DFT results

We ran PET-OMat-S+D3(BJ) (machine-learned potential) on the (100) surface of Hg3SSe2 in Cmc21 (19.2 Å film) and found that its surface energy per unit area is 0.28 J/m2.